With r2SCAN meta-GGA, we obtain for a Zn atom (bonded to 4 O and 1 H; to 5 O without the defect; 1.87 Å from the defect) at an O vacancy with one H 3.6 Å away (charge -1; as H on metal; the missing O was bonded to 3 In and 1 Zn; the metals nearest to the vacant site are In at 1.7 Å, In at 2.0 Å, In at 2.3 Å, In at 3.5 Å and In at 3.9 Å) in amorphous In-Ga-Zn oxide (In:Ga:Zn = 10:1:1) (remark: not checked against measurements; a learned potential made the glass; it may ionize in a larger cell; metals trap two of the electrons, and in HSE06 such forms are almost never as stable as charge +1; without the cell's charged background, about 0.2 eV higher per unit of positive charge; with the core hole its sign may differ) an initial-state Zn 1s binding-energy shift (relative to its element's mean in the defect-free film) of 0.48 eV and an initial-state Zn 1s binding-energy shift (relative to the same atom without the defect) of 0.51 eV.
Calculations on Mg and Hf co-doped wurtzite Al₀.₇₅Sc₀.₂₅N (4.17% and 4.17% of cation sites, respectively) (zero external stress, random alloy modelled by one Al₃₂Sc₁₂Hf₂Mg₂N₄₈ SQS) with HSE06 on r2SCAN+rVV10 geometries (remark: this method missed its lab check) yield a theoretical band gap (counting any defect levels) of 4.35 eV.
Calculations on a vanadium-on-Al substitution in α-Al₂O₃ (most stable geometry for each charge state) with DD-r2SCAN (remark: the supercell may bias an open shell's anisotropy; not checked against measurements) yield a lowest principal value of the elastic dipole (positive if it expands the crystal) (charge +1, Fermi level at the valence band top) of 0.8 eV, a middle principal value of the elastic dipole (positive if it expands the crystal) (charge +1, Fermi level at the valence band top) of 3.7 eV and a highest principal value of the elastic dipole (positive if it expands the crystal) (charge +1, Fermi level at the valence band top) of 10.7 eV.
With HSE06 hybrid DFT, we obtain for Cu on a lattice site in Ge-I (at the measured lattice, charge -1, spin 1, about C3v symmetry, nucleus: Ge with 4 Ge at 2.45 to 2.46 Å, 6.15 Å from the atom with the most spin, mean of 6 alike) (remark: the ground state is unsure; probably depends on the cell's size; sensitive to the k-mesh) a net spin on the atom (in its Voronoi cell) of 0.034 electrons, a net s spin on the atom (in its PAW sphere) of 0.002 electrons, a net p spin on the atom (in its PAW sphere) of 0.020 electrons and a net d spin on the atom (in its PAW sphere) of 0.001 electrons.
With r2SCAN on HSE06 geometries, we obtain for the complex formed by a vacant Ge site and a Si-on-Ge substitution in argutite (GeO₂) (charge -2, spin 1, about C1 symmetry, nucleus: O with 3 Ge at 1.86 to 1.93 Å, 2.56 Å from the atom with the most spin) (remark: in a test radical the isotropic part was over 25% off the all-electron value) an isotropic ¹⁷O hyperfine coupling a of -2.56 MHz and an axial ¹⁷O hyperfine coupling b (A∥ = a + 2b) of -2.70 MHz.
Calculations on an O atom (bonded to 1 In and 2 Ga; 3.06 Å from the defect) at an O vacancy (charge +2; the missing O was bonded to 2 Ga and 1 Zn; nearest metals Ga at 2.0 Å, Zn at 2.1 Å, Zn at 2.7 Å, Ga at 3.2 Å and Ga at 3.2 Å) in amorphous 2:3:1 indium-gallium-zinc oxide with HSE06 on r2SCAN geometries (remark: such values missed their lab check; a learned potential made the glass; includes a lasting rearrangement of the glass) yield a quadrupole coupling C_Q of ¹⁷O of -4.32 MHz.
Calculations on a surface Hf atom (bonded to 5 O, and to Cl of the adsorbate; 1.6 Å below the adsorbate-free surface's top heavy atom) beside intact adsorbed WCl6 on hydroxylated monoclinic HfO2(-111), with 2.3 terminal OH and 2.3 bridging OH per nm² (coverage 0.76 per nm²) with r2SCAN+rVV10 (remark: at best metastable, as a reacted form is lower; a bond of the surface opens) yield a shortest bond length Hf-O of 1.93 Å, a longest bond length Hf-O of 2.17 Å and a bond length Hf-Cl (to the adsorbate) of 2.60 Å.
With RPBE//rev-vdW-DF2, we obtain for the formation of OH* and H* from H₂O* on the Mo(321) slab with Cp preadsorbed at a surface density of 2.4 nm⁻² (periodic surface cell of 1.67 square nanometres) (remark: the layer has a lower arrangement that the search missed; the clean surface's cell may differ in width) an energy of the transition state less that on the clean surface, both relative to the gas of 0.34 eV.
Calculations on P42/nmc-phase ZrO₂ whose cation sites are 12.5% Tb and whose O sites are 3.12% vacant, the vacancies compensating the dopant (zero external stress, random alloy modelled by one Zr₂₈Tb₄O₆₂ SQS) with DFT-LDA (remark: not checked against measurements) yield a shortest edge of the pseudocubic cell of 5.074 Å, a middle edge of the pseudocubic cell of 5.078 Å and a longest edge of the pseudocubic cell of 5.095 Å.
Calculations on an As-on-Ga substitution in zinc-blende GaP (charge -1, spin 1/2, about C3v symmetry, nucleus: P with 3 Ga at 2.32 Å, 3.17 Å from the atom with the most spin) with r2SCAN on HSE06 geometries (remark: the isotropic part lacks core polarization) yield an isotropic ³¹P hyperfine coupling a of 125 MHz and an axial ³¹P hyperfine coupling b (A∥ = a + 2b) of 6.37 MHz.
With PBEsol on HSE06 geometries, we obtain for Al on Si's site next to Sn on Si's site in α-quartz SiO2 [P3221] (charge 0, spin 1/2, about C1 symmetry) (remark: HSE06, which gave the structure, may spread the hole too far) a net spin on all the Al atoms of -0.01 electrons, a net spin on all the O atoms of 1.02 electrons, a net spin on all the Si atoms of 0.00 electrons and a net spin on all the Sn atoms of -0.01 electrons.
With RPBE on rescaled r2SCAN geometries, we obtain for a free-standing 0.42 nm thick (110) film of Al3Zr [I4/mmm] (D023 structure, 3 atomic layers, both faces Al-terminated, 300 K, current along [1-10]) (remark: not checked against measurements; partly reconstructed from the ideal cut) a ballistic conductance per width of 2.62 G₀/nm, a ballistic conductance per cross-sectional area of 0.473 ×10¹⁵ S/m², a ratio to the bulk's ballistic conductance per area of 1.12 and a ratio to the bulk's conductivity (at the same constant relaxation time) of 0.853.